{"formula": "O adsorbed at 1.6 per nm² on Ge(100)-(2×1) with one H terminating each dimer atom", "case": "removal of one surface atom as GeH(g), 1.28 nm² surface cell", "xc": "rev-vdW-DF2//r²SCAN+rVV10", "remark": "not checked against measurements; a rebuilt layer, which a real surface needn't reach; an upper bound", "lowest-energy removal cost among the sites examined, any ligands taken off the surface [eV]": 4.65}